DFT results

We ran r2SCAN on r2SCAN+rVV10 geometries on a surface Si atom (bonded to 4 Ni and Si, and to C of the adsorbate; 0.1 Å above the adsorbate-free surface's top heavy atom) beside intact adsorbed CF3 on bare Pnma-NiSi(010) (shortest cell edge along b) (at a coverage of 0.89/nm²) (remark: the thin slab distorts; the surface is metastable, as it has a lower form; at best metastable, as a reacted form is lower) and found that its ground-state Bader charge of Si is 0.83 e and its final-state Bader charge of Si, including the core-hole charge is -0.03 e.